DFT results

Formula; Space group; Case; Theory; Remark; Result; measured
rhombohedral stannous telluride; R-3m, no. 166; +0.75% (0001) biaxial strain; HISS; -; computed E_gap 0.00 eV; unstrained SnTe (rock-salt, Fm-3m): band gap = 0.3 eV (0 K, direct)
monoclinic In4Al2AsPSb4; C2, no. 5; -; SG4; -; "polycrystalline transverse sound velocity 2.135 km s⁻¹; Debye temperature from elastic wave velocities 229.3 K"; -
rhombohedral SrAuH3; R3m, no. 160; -; SG4; without LO-TO splitting; highest optical phonon frequency at Γ 1659 1/cm; -
BaO3; Aea2; at 2.5 GPa; r²SCAN; -; volume per atom 16.0 Å³ per atom; -
rhombohedral InGaY2N4; R3m, no. 160; uniaxially strained by +3.6% along [11-20]; r²SCAN; doubtful; "mean clamped-ion dielectric constant 6.931; n_avg (long-wavelength limit, mean over directions) 2.633"; -
HfZr3Pd2; P4mm; -; r²SCAN+SOC; -; volume per atom 19.8 Å³ per atom; -
rhombohedral CdAl4As4S; R3m, no. 160; +0.75% (0001) biaxial strain; r²SCAN0; -; computed direct band gap 3.338 eV; -
hexagonal SrIn5; P6/mmm, no. 191; -; OFR2; -; density of states within about 0.2 eV of the Fermi energy 0.490 states/eV per atom; -
orthorhombic Hf2ZrAlC4; Pmmm, no. 47; -; GGA-PBEsol; -; volume per atom 11.9 Å³ per atom; -
monoclinic La4O2TeS3; Cm, no. 8; -; r²SCAN+D3(BJ); -; "mean clamped-ion dielectric constant 6.321; n_avg (long-wavelength limit, mean over directions) 2.514"; -
tetragonal HgCd2ZnTe4; I-4, no. 82; -; GGA-PBEsol; -; Debye temperature from elastic wave velocities 166.3 K; -
orthorhombic Y2TiNiCu2Al3; Amm2, no. 38; -; HSE; -; computed E_gap 0.00 eV; -